{"formula": "c-Si", "case": "Te_Si-In_Si, N↑ − N↓ equivalent to 0 μB at q = +1 and 1 μB at q = 0", "xc": "r2SCAN + one-dimensional multiphonon theory with HSE06 coupling", "remark": "depends on the cell's size; near or past the s-wave limit, so it only shows fast capture; such values missed their lab check badly, and real capture can be far faster", "direct multiphonon capture cross-section at 300 K (electron capture at charge +1) [cm²]": 4.7e-13}